We ran HSE06 on Ti3Ir2Zn3(10-10) surface in P-62m, No. 189 (thickness t = 6.0 Å) and found that its density of states within about 0.2 eV of the Fermi level is 0.520 states/eV per atom.
We ran GGA-PBEsol on neutral Cu_{i} in MnIn2SnO6 in R-3, No. 148 (30-atom simulation cell, with respect to the elemental phases) (remark: not the ground state) and found that its formation energy is 2.2 eV.
We ran PBEsol+DMFT on Zr2TaFe(110) surface in P4mm, No. 99 (thickness t = 6.6 Å) and found that its largest lasting moment of a d shell in the paramagnet is 0.511 μB, its largest instantaneous moment of a d shell is 1.872 μB and its mass enhancement of the quasiparticles is 1.195.
When TaCu(001) surface in P4/nmm, No. 129 (thickness t = 15.1 Å) is calculated with HSE06, the work function is 5.3 eV.
When O_{N} (site 2 of 8) in ScInN2 in R3m, No. 160 (1 in every 24 substituted) is calculated with HSE06, the computed gap between filled and empty levels is 0.000 eV.
We ran HSE06 on Te substituting for Cl (4-fold site) in KCl3 in P-1 (1 in 24) (remark: doubtful) and found that its computed widest gap near the Fermi level is 1.556 eV.
We ran r²SCAN on FrNiBr3 in P63/mmc and found that its computed widest gap near the Fermi level is 1.920 eV and its computed gap between filled and empty levels is 1.920 eV.
We ran HSE06 on RhCoPt2(11-20) surface in R-3m, No. 166 (thickness t = 8.1 Å) and found that its net magnetic moment is 1.2 μB per atom.